Compound, Symmetry, Method, Magnetic moment per atom [Bohr magnetons per atom]
K2MgZn5O7, Pmn2_1, HSE06, 0.0